{"formula": "Hg3Se2Cl2", "sg": "I2_13", "xc": "G0W0@HSE06", "least direct gap by G0W0 from HSE06 [eV]": 3.58, "excess of the least direct gap over the band gap by G0W0 from HSE06 [eV]": 0.06, "experiment": "band gap = 3.2 eV"}
{"formula": "KSc2F7", "sg": "Cmmm", "xc": "r2SCAN", "shear modulus [GPa]": 38, "Young's modulus [GPa]": 99}
{"formula": "AgCdF3", "sg": "R3c", "xc": "AFQMC on cohesion (with the RPA's size correction)", "cohesive energy by AFQMC [eV per atom]": 3.19, "share of the cohesive energy that comes from correlation [%]": 33.1}
{"formula": "Mn3Co4Ge", "sg": "I4/mmm", "xc": "r2SCAN", "density [g/cm³]": 8.55, "energy above competing phases [meV/atom]": 37, "cohesive energy [eV/atom]": 4.25, "states at Fermi level [per eV per atom]": 0.63}
{"formula": "RbMnF4·H2O", "sg": "C2/c", "xc": "PBEsol+DMFT at 600 K", "magnetic ions' share of the states at the poorer edge of that gap [%]": 73}
{"formula": "V6NiGa", "sg": "Pm-3", "xc": "r2SCAN", "calculated band gap [eV]": 0.00}
{"formula": "K2SrBe2F8", "sg": "R-3m", "xc": "r2SCAN", "formation energy [eV/atom]": -3.60}
{"formula": "Ba3Y2O5F2", "sg": "I4/mmm", "xc": "r2SCAN", "calculated band gap [eV]": 4.27}